DFT results

r2SCAN predicts that V_{Pt} (q = 0) in SrPtAs (P6_3/mmc) (supercell size: 24 atoms, reference: pure elements) has a formation energy of 1.18 eV.
LDA gives V_{Nb} (q = 0) in TaNbS2Se2 (P-6m2) (supercell size: 24 atoms, reference: pure elements) (remark: doubtful: it includes the strain energy of another functional's geometry) a formation energy of 6.03 eV.
SevenNet-0 (machine-learned potential) gives V_{Rb} (q = 0) in vacancy-ordered double perovskite Rb2SnCl6 (supercell size: 36 atoms, reference: pure elements) a formation energy of 3.78 eV.
PBE+D3 predicts that V_{Se} (q = 0) (site 2 of 4) in ordered In0.25Ga0.75Se (P3m1) (supercell size: 32 atoms, reference: pure elements) (remark: doubtful: it includes the strain energy of another functional's geometry) has a formation energy of 3.08 eV.